Q: What does r2SCAN+rVV10//rev-vdW-DF2 give for SiF3 adsorbed on the silicon-terminated (021) face of the C49 polymorph of TiSi2 (a axis shortest, b axis longest) (remark: the same calculation in rev-vdW-DF2 missed its lab check)?
A: The formation energy (against HF(g), SiH4(g) and H2(g)) is -4.82 eV.